rVV10 run on cubic Rn [No. 229] finished: computed lowest direct band-gap energy E_dir = 4.315 eV